trigonal Al1 C3 N1 Si3 (space group P3m1) | r²SCAN | formation energy per atom -0.60 eV per atom
Al2WO6 (space group Pbcn) | r²SCAN | atomic volume 9.5 A^3/atom
hexagonal Cr1 Li1 S2 (space group P6₃mc), (101̄0) face | r²SCAN | surface energy per unit area 0.99 J/m2
monoclinic O28 Ta5 Y11 (space group C2/m) | r²SCAN | site magnetic moment (max.) 0.12 Bohr magnetons
tetragonal Fe4 La1 Si2 (space group I4/mcm) | r²SCAN | formation energy per atom -0.27 eV per atom
tetragonal Cl1 Cu1 Hg1 P1 (space group I4₁/amd) | r2SCAN+rVV10 | formation energy per atom -0.30 eV per atom
Ba2MnF7 (space group C2/c) | r2SCAN+U | site magnetic moment (max.) 3.22 Bohr magnetons | magnetisation μ0M 0.00 T | E(lowest non-FM order) − E(FM) -2 meV per magnetic atom
tetragonal Ge1 Ni1 O6 W1 (space group P4̄2₁m) | r2SCAN+U | atomic volume 10.2 A^3/atom
cubic Mn1 Ti1 W2 (space group F4̄3m) | r²SCAN | mass density 13.06 g cm⁻³ | energy above the convex hull of competing phases 101 meV/atom | cohesive energy of the solid 5.96 eV per atom | N(EF) 0.55 per eV per atom
monoclinic C2 F4 O4 S1 (space group P2₁/c) | r2SCAN+rVV10 | magnetization M 0.00 μB/atom
monoclinic Lu2 Mg1 N1 O5 Ta1 (space group Pc) | r2SCANh | formation energy per atom -3.15 eV per atom
rhombohedral Hg1 O3 Pb1 (space group R3̄), start: HSE06 | G0W0@HSE06 with spin-orbit coupling | energy margin of the topological classification (G0W0) 0.18 eV | signed inversion gap at the G0W0 level (negative when bands are inverted) 0.18 eV | lasting inversion energy from one-shot GW 0.18 eV
tetragonal Rh1 Sc2 (space group P4/mmm) | r²SCAN | computed VBM–CBM gap 0.00 eV
orthorhombic Al3 As8 Ba3 Fe3 Li6 P1 (space group Pmmn), double counting: fixed, bands: r2scan, kelvin: 600 | r2SCAN+DMFT at 600 K with a fixed double counting | magnetic-ion PDOS normalized to the total DOS at the poorer DMFT gap edge (0 when the gap is absent or determined by a wide band) 0.00 %
monoclinic Ge2 La2 Mn2 N1 (space group C2/m), (001) face | r²SCAN | surface energy per unit area 0.89 J/m2
tetragonal Ba1 O1 (space group P4/nmm) | r²SCAN | magnetization M 0.00 μB/atom
monoclinic Al1 Ca3 Dy1 O12 Ti3 (space group Pc) | B3LYP (remark: 4f moments left out) | magnetization M 0.00 μB/atom
cubic Co1 V1 (space group Pm3̄m) | r²SCAN | formation energy per atom -0.15 eV per atom
SrMgZr3CN4 (space group R3m) | r²SCAN | magnetization M 0.00 μB/atom
cubic Mn1 N2 (space group Pa3̄) | r²SCAN | shear modulus 160 GPa | E 377 GPa
orthorhombic O1 Si1 (space group Pmna) | HSE | computed VBM–CBM gap 2.39 eV
Ta4Mn5CoAl2 (space group Amm2) | r2SCAN with spin-orbit coupling, self-consistent | MCA constant K from self-consistent r2SCAN calculations 1.77 MJ/m³ | self-consistent r2SCAN magnetic anisotropy energy per magnetic atom 0.313 meV
tetragonal Bi1 Cu4 O4 (space group P4/mmm) | r2SCAN+rVV10 | computed VBM–CBM gap 0.00 eV
triclinic Mo1 O7 V2 (space group P1̄) | HSE06+D3 | site magnetic moment (max.) 1.45 Bohr magnetons | magnetisation μ0M 0.00 T | E(lowest non-FM order) − E(FM) -5 meV per magnetic atom